Sc<sub>4</sub>Se<sub>3</sub>S (space group P-3m1), spin-orbit: if heavy by r2SCAN → resistivity at 300 K of a square wire 8 nm wide in r2SCAN, with any correction for spin-orbit coupling 61.3 μΩ cm